Simulation summary

At the r2SCAN meta-GGA level, monoclinic Rb₂PbAs₂O₇ in No. 15 shows a n(Rb 4p) per atom summed over filled states of 6.0, a centre of gravity of the occupied Rb 4p states with respect to the top of the valence band of -9.25 eV, a n(Pb 6s) per atom summed over filled states of 1.9, a centre of gravity of the occupied Pb 6s states with respect to the top of the valence band of -4.91 eV, a n(Pb 6p) per atom summed over filled states of 0.8 and a centre of gravity of the occupied Pb 6p states with respect to the top of the valence band of -3.63 eV.